Simulation summary

HSE06+D3(BJ) gives a vanadium substitutional on Sn (site 2 of 2) in trigonal ordered Sn₀.₈Ge₀.₂Se₂ (P3̄m1, trigonal) (substituted fraction x = 1/12) a calculated HOMO-LUMO energy gap ΔE_HL of 0.000 eV.
DFT-LDA predicts that a neutral I vacancy (5-fold site) in vacancy-ordered double perovskite Rb2TeI6 (P4/mnc) (36-atom cell) has a calculated HOMO-LUMO energy gap ΔE_HL of 0.362 eV.
DD-r²SCANH gives a S substitutional on Cl (12-fold site) in hexagonal SrBa₂Cl₆ (P6̄2m, hexagonal) (5.56% S doping) a calculated HOMO-LUMO energy gap ΔE_HL of 3.789 eV, a total magnetization of the cell of 1 μB and a largest single-site spin moment (m_max) of 0.518 μB.
HSE12s gives orthorhombic CuSiO₃ (Pmma, orthorhombic) (remark: not the ground state) a calculated HOMO-LUMO energy gap ΔE_HL of 5.323 eV and a largest single-site spin moment (m_max) of 0.805 μB.